Computed values

Formula & Space group & Case & Functional & Result \\
\hline
BiTaO4 & Pnna & (010) surface & DFT-r2SCAN & specific surface energy 0.73 J/m^2 \\
Ta3TcS6 & P63/mcm & spin-unpolarized & DFT-r2SCAN & atomic volume 18.0 Å³/atom \\
CaHg$_2$Cd$_2$O$_4$(OH)Cl & C2/m & - & r2SCAN+rVV10 & net magnetization 0.00 μB per atom \\
cubic perovskite SrNbO$_3$ (211) & Pm-3m & - & DFT-r2SCAN & specific surface energy 1.48 J/m^2 \\